Formula & Symmetry & Case & Theory & Remark & Result \\
\hline
Nb₂Pt₃ & Immm & (001) facet, 21.2-Å-thick slab & HSE06 hybrid DFT & - & density of electronic states g(E) within roughly 0.2 eV on either side of the Fermi level 0.681 states/eV per atom \\
GaBPSb & Cm & substitutional Ge on the P site (next to 1 B), 1 of 6 replaced & r2SCAN meta-GGA & - & ΔE_sub 1.17 eV \\
CaCu₃Se₃ & R3̄ & - & r2SCAN meta-GGA & - & unit-cell edge length a 6.906 angstrom; c 20.58 angstrom \\
RbKCd₂As₂ & P4mm & neutral Rb antisite on the K site, 24-atom cell, chemical potentials of the pure elements & r2SCAN meta-GGA & - & defect formation energy 0.04 eV \\
Hf2S3Se & P3m1 & V substituting for Hf (site 4 of 4), 1 in 12 & rVV10 & - & total spin moment ms of the cell 1.064 Bohr magnetons; max. atomic spin moment ms 1.262 Bohr magnetons \\
MnAlF5 & Cmcm & Ge substituting for Al, 1 in 6 & r²SCAN+rVV10 & - & ΔE_sub 7.59 eV \\
Y8C4Bi & C2/m & neutral Y vacancy (site 2 of 4), 26-atom cell & r²SCAN+SOC & - & density of electronic states g(E) within roughly 0.4 eV on either side of the Fermi level 0.584 states/eV per atom \\
CuMnBiSe₃ & P2₁/m & (010) facet, 7.9-Å-thick slab & r²SCAN+rVV10 & not the ground state; doubtful: it includes the strain energy of another functional's geometry & E_surf 0.38 J m⁻² \\